Computed values

Compound & Space group & observed & Theory & Result \\
\hline
cubic Rh₇Pd & Fm3̄m & - & phonons alone in r2SCAN, at 300 K & electron λ_mfp (300 K, r2SCAN, any SOC correction applied) 4.8 nm; ρph(300 K) from r2SCAN with any SOC correction 8.69 μΩ-cm \\
C40 TaSi2 & P6422 & - & r2SCAN, intrinsic part, bands filled at 300 K & unconventional spin Hall conductivity (r²SCAN, spin polarisation along the spin flow) 170 ħ/e S/cm; spin-Hall conductivity (SHC) at the r²SCAN level 1 ħ/e S/cm \\
orthorhombic YMg₂In₃ & Cmmm & - & DFT-r2SCAN & enthalpy of formation -0.38 eV atom⁻¹ \\
NiFeS4 & P21/c & - & DFT-r2SCAN & D_calc 4.74 g/cc; E_compound − E_competing phases 14 meV/atom; E_coh 3.98 eV atom⁻¹ \\
open-framework Si (Si24) & Cmcm & band gap 1.3 eV (orthorhombic o-Si24 (CAS zeolite type), quasidirect, approximate) & DFT-HSE06 & calculated band gap 1.03 eV \\
hexagonal SmCo₃B₂ & P6/mmm & - & DFT-r2SCAN & D_calc 8.76 g/cc; E_compound − E_competing phases 55 meV/atom; DOS at the Fermi level 0.34 per eV per atom \\
triclinic Cu₃MgV₄O₁₄ & P1 & - & r2SCAN+U, Reuss's bound at 300 K & Reuss-averaged bulk modulus at 300 K from r2SCAN with a Hubbard U correction 66.8 GPa \\
hexagonal CdSe & P6₃mc & - & DFT-r2SCAN & average volume per atom 28.8 A^3/atom \\
tetragonal RbLiZnTe₂ & I4̄m2 & - & DFT-r2SCAN & electronic contribution to the dielectric constant from r2SCAN 5.47 \\
Bi2O3 & P-421c & - & r2SCANh & net spin moment 0.00 μ_B/atom \\
BaUO4 & Pbcm & - & DFT-r2SCAN & average volume per atom 16.2 A^3/atom \\
rhombohedral BiNi₂InO₆ & R3 & - & HSE06, on the structure from r2SCAN+U, of the electrons alone, at long wavelengths & refractive index from the HSE06 hybrid functional 2.285; HSE06-calculated refractive-index anisotropy Δn 0.066 \\